First-principles data

Within AMSET (r2SCAN's bands fitted to HSE06's, without spin-orbit coupling), rock-salt ZnO (Fm-3m, #225) (temperature: 300, bands: hse06, carriers: electrons, doping: 19) is found to have a ratio of POP to total scattering rate for electrons in the pristine crystal at T = 300 K of 97 %, a Fröhlich scattering rate for electrons in the pristine material at 300 K of 25.4 per ps, an AMSET-predicted Seebeck coefficient α at 300 K for 10¹⁹ cm⁻³ electron doping of -92 μV/K and an AMSET n-type PF_best/PF_worst at 300 K and the optimal doping for the best axis of 1.